VTaCSe₂ (space group P3m1, no. 156) ((112̄0) biaxial strain, ε = -0.75%) was studied in rVV10, where its DOS near EF (about ±0.2 eV) equals 0.241 states/eV per atom, its energy difference ΔE with respect to the unstrained lattice equals 1.022 meV per atom and its average of the two in-plane principal stresses (tension taken as positive) equals -1.313 GPa.
ScIn2AlN4 (space group Amm2) was studied in GGA-PBEsol, where its elastic-constant Debye temperature TD equals 456.4 K.